DFT results

optB88-vdW on rev-vdW-DF2 geometries gives an ordered monolayer of the carboxylic acid C5H10O2 (R-COOH → RCOO* + ½ H2, R = butyl) on bare Co(0001) (3.81 molecules per nm², 1 per cell) (remark: not checked against measurements; uncertain by about 0.2 μB) a spin moment change Δm_s of the FM slab on coating of -0.1 μB per molecule.
BEEF-vdW on rev-vdW-DF2 geometries gives an ordered monolayer of the thiol C4H10S (R-SH → RS* + ½ H2, R = butyl) on clean nickel (111) surface (Γ = 5.5 molecules nm⁻², 2/cell) (remark: not checked against measurements; uncertain by about 0.2 μB) a spin moment change Δm_s of the FM slab on coating of -0.3 μB per molecule.